Computed values

compound; space group; method; bulk elastic modulus [GPa]
Al₂Ga₂RhRu₃Ta₄; #44; r²SCAN; 217
ordered PbSbO₂I₀.₅Cl₀.₅; #38; MACE-MPA-0 (machine-learned potential); 39
Ca₃Mg₄La intermetallic; #123; GGA-PBEsol; 28
V₇Fe₆ intermetallic; #166; PET-OMat-S (machine-learned potential); 167